DFT results

Calculations on the reaction O-H* + AlCl3 → O-AlCl2* + HCl (first ligand exchange) on amorphous SiO2 with 4.1 OH per nm² (1.45 nm² cell) with transition-state theory on r²SCAN+rVV10 (remark: this method missed its lab check on barriers; a lower path may exist; one patch of a glass that a learned potential made; the products lie above the transition state) yield a log₁₀ of the first-order rate constant for reaction from the adsorbed state, in s⁻¹, at 100 °C of 4.4, a log₁₀ of the first-order rate constant for reaction from the adsorbed state, in s⁻¹, at 200 °C of 6.0, a log₁₀ of the first-order rate constant for reaction from the adsorbed state, in s⁻¹, at 300 °C of 7.0 and a log₁₀ of the first-order rate constant for reaction from the adsorbed state, in s⁻¹, at 400 °C of 7.7. With transition-state theory on rev-vdW-DF2//r²SCAN+rVV10, we obtain for the reaction Si-H* + Hf(NEtMe)4 → Si-NEtMe* + HfH(NEtMe)3 (ligand's swap with surface hydrogen) on H-covered Si(100)-(2×1) at 1 ML (one H per dimer atom) (in-plane supercell area 1.18 nm²) (remark: not checked against measurements; crowded by its periodic images; the products lie above the transition state) a log₁₀ of the first-order rate constant for reaction from the adsorbed state, in s⁻¹, at 100 °C of 0.5, a log₁₀ of the first-order rate constant for reaction from the adsorbed state, in s⁻¹, at 200 °C of 3.1, a log₁₀ of the first-order rate constant for reaction from the adsorbed state, in s⁻¹, at 300 °C of 4.7 and a log₁₀ of the first-order rate constant for reaction from the adsorbed state, in s⁻¹, at 400 °C of 5.9. Calculations on the etch step (*Ge)GeCl3 + Cl(g) → *Ge• + GeCl4(g) (Cl• breaking the last Ge-Ge back bond; once the site has reacted with 2 Cl2) on Si0.5Ge0.5(100)-(2×1) with one Cl per dimer atom (site with one Ge initially bonded to three Cl (2.17, 2.17, 2.18 Å) and one Ge (2.57 Å), cell area 1.22 nm²) with transition-state theory on HSE06-D3(BJ)//r²SCAN+rVV10 with a ωB97M-V cluster correction (remark: r2SCAN+rVV10 missed its lab check on barriers; a lower path may exist; includes the strain of a crowded layer; one random arrangement of the alloy; semilocal DFT tends to lower or remove radicals' barriers) yield a log10 of the first-order rate constant in s⁻¹ for reaction of the adsorbed reactant at 25 °C of 2.8 and a log10 of the first-order rate constant in s⁻¹ for reaction of the adsorbed reactant at 250 °C of 6.9. With transition-state theory on HSE06-D3(BJ)//r²SCAN+rVV10, we obtain for the etch step (*Ge)GeCl3 → *GeCl + GeCl2(g) (GeCl2 leaving; once the site has reacted with 2 Cl2) on Ge(100) 2×1 with both atoms of every dimer bearing one Cl (1.28 nm² slab cell) (remark: r2SCAN+rVV10 missed its lab check on barriers; includes the strain of a crowded layer) a log10(k/s⁻¹) for barrier crossing at 25 °C of 4.7, a log10(k/s⁻¹) for barrier crossing at 250 °C of 8.2 and a log10(k/s⁻¹) for barrier crossing at 600 °C of 10.0. With transition-state theory on HSE06-D3(BJ)//r²SCAN+rVV10, we obtain for the reaction N-InMe2* + NH3 + NH3 → N-InMe(NH2)* + CH4 + NH3 (co-reactant's ligand exchange; following N-H* + InMe3 → N-InMe2* + CH4; the grafted In is bonded to one N and two NH2 of the surface) on β-phase Si3N4(0001) with surface group densities of 6.0 nm⁻² (NH2) and 6.0 nm⁻² (NH) (in-plane supercell area 1.50 nm²) (remark: r2SCAN+rVV10 missed its lab check on barriers) a log₁₀ of the first-order rate constant for reaction from the adsorbed state, in s⁻¹, at 100 °C of -4.6, a log₁₀ of the first-order rate constant for reaction from the adsorbed state, in s⁻¹, at 200 °C of -0.9, a log₁₀ of the first-order rate constant for reaction from the adsorbed state, in s⁻¹, at 300 °C of 1.5 and a log₁₀ of the first-order rate constant for reaction from the adsorbed state, in s⁻¹, at 400 °C of 3.3.